Q: What does r²SCAN give for Zr₄CSe₅ in C2/m?
A: The ε1 at 633 nm is 12 and the dielectric loss factor ε″ at 633 nm wavelength is 9.5.